First-principles data

According to r2SCAN meta-GGA, CdMoN2 (P6_3/mmc, no. 194) has a magnetic moment per atom of 0.0 μB per atom. According to r2SCAN+U+rVV10, Bi2VO4 (P21/c) (remark: the magnetic order is undecided) has a magnetic moment per atom of 0.0 μB per atom. At the r2SCAN+U level, chromia (Ia-3, no. 206) shows a magnetic moment per atom of 1.2 μB per atom. According to r2SCAN+rVV10, CuV2Se4 (Fd-3m, no. 227) has a magnetic moment per atom of 0.4 μB per atom. At the r2SCAN meta-GGA level, Sr4Y2(Se2)(P2Se6)Se4 (P21) shows a magnetic moment per atom of 0.0 μB per atom. At the r2SCAN+rVV10 level, Sc3Se3S (I4_132, no. 214) shows a magnetic moment per atom of 0.0 μB per atom. According to r2SCAN meta-GGA, β-tin Ge (I41/amd) has a magnetic moment per atom of 0.0 μB per atom. At the DFT (PBEsol) level, Rh2Si (Fm-3m, no. 225) shows a magnetic moment per atom of 0.0 μB per atom.